First-principles data

- Hf2TcAl in Fm-3m: r2SCAN meta-GGA volume 17.9 Å³ per atom
- MnWO₄ in P2/c, No. 13: r2SCAN meta-GGA density 7.35 g/cm³, energy above competing phases -89 meV/atom, cohesive energy 6.06 eV/atom [measured: density = 7.135 g/cm³ (monoclinic)]